First-principles data

## MgNi<sub>2</sub>In (#123)
PET-OMat-S (machine-learned potential) results
Hill shear modulus: 37.00 GPa
VRH Young's modulus: 99.54 GPa
total-energy difference E − E_Fm-3m: 16.24 meV/atom
ν<sub>H</sub>: 0.345
aggregate compressional wave velocity V<sub>P</sub>: 4.655 km s⁻¹
polycrystalline transverse sound velocity: 2.263 km s⁻¹

## CsLiTe (#62)
PET-OMat-S (machine-learned potential) results
Hill shear modulus: 6.79 GPa
VRH Young's modulus: 17.01 GPa
ν<sub>H</sub>: 0.253
aggregate compressional wave velocity V<sub>P</sub>: 2.386 km s⁻¹
polycrystalline transverse sound velocity: 1.372 km s⁻¹
Debye temperature from elastic wave velocities: 131.5 K